| Compound | Space group | System | Functional | Result |
|---|---|---|---|---|
| tetragonal Ba₂YCu₃O₆ | - | - | r2SCAN+U | heat of formation -2.19 eV/atom |
| As12 Ga4 K3 Mn12 Na4 Te4 | P-3m1, No. 164 | - | DFT (r2SCAN) | maximum local magnetic moment 4.04 Bohr magnetons; magnetisation μ0M 0.00 T; magnitude of the spin polarization at the Fermi level 0.00 %; energy advantage of parallel spin alignment over the best alternative arrangement -248 meV per magnetic atom |
| Bi2 Ca7 Ge2 | R-3m, No. 166 | - | DFT (r2SCAN) | V/N 33.1 Å^3/atom |
| In3S2 | C2/m | temperature: 900, bands: hse06, doping: 19 | r2SCAN's bands fitted to HSE06's (with spin-orbit coupling) | HSE06+SOC band gap of the bands used (negative for band overlap) 1.02 eV |